Simulation summary

LAK on r²SCAN geometries gives In2O3 (Ia-3) with Ce on 3.12% of the In sites (9.5×10²⁰ cm⁻³) (periodic array of neutral dopants, site beside 6 O, at the undoped r2SCAN lattice, site symmetry 2, no spin-orbit coupling) (remark: not checked against measurements; another form is close in energy, and other methods may prefer it; dopant states pin the Fermi level, so the carrier count is an estimate) a band velocity relative to the undoped band's (corrected for the array's band folding, conduction band, at the level that 0.5 electrons per dopant would reach) of 0.96, a spectral weight kept by the unfolded band (conduction band, at the level that 0.5 electrons per dopant would reach) of 89 %, a share of the band on Ce (conduction band, at the level that 0.5 electrons per dopant would reach) of 4.2 % and a share of the band on the replaced atom before doping (conduction band, at the level that 0.5 electrons per dopant would reach) of 1.8 %.
LAK on r²SCAN geometries gives O-doped GaAlAs<sub>2</sub> (P-4m2, 1.56% of As sites substituted, 3.4×10²⁰ cm⁻³) (ordered alloy, periodic array of neutral dopants, at the undoped r2SCAN lattice, site symmetry mm2, no spin-orbit coupling) (remark: not checked against measurements; another form is close in energy, and other methods may prefer it) a ratio of doped to pristine conduction band velocity where E<sub>F</sub> would lie with one electron per dopant, corrected for the array's zone folding of 0.96, a conduction-band spectral weight after unfolding, at the energy one electron per impurity atom would reach of 84 %, a fraction of conduction-band weight on oxygen at the level one electron per dopant would fill to of 0.5 % and a replaced-atom character of the undoped conduction band at the energy corresponding to a filling of one electron per dopant of 0.6 %.